Simulation summary

compound  space group  system  method  remark  result
Sc6Zr2Ag  -  (10-10)-cut slab, about 15 Å thick (on the ordered crystal's own axes)  BEEF-vdW  -  near-Fermi-level density of states (DOS, window half-width ≈ 0.2 eV) 1.465 states/eV per atom
RbMg4P2As  P4/mmm, no. 123  neutral Mg-site vacancy, 32-atom cell, from the pure elements  DFT-LDA  doubtful: it includes the strain energy of another functional's geometry  ΔEf 3.30 eV
Fe3Ni8  C2/m, no. 12  (110) face, 9.5 Å film  DFT (PBEsol)  -  near-Fermi-level density of states (DOS, window half-width ≈ 0.2 eV) 1.136 states/eV per atom; near-EF spin polarization -68.22 %; largest local spin magnetic moment μ_spin 2.900 μ_B
ZnMnAsO  P4/nmm  neutral As vacancy, 32-atom cell, from the pure elements  r2SCAN+rVV10  doubtful: it includes the strain energy of another functional's geometry  ΔEf 1.03 eV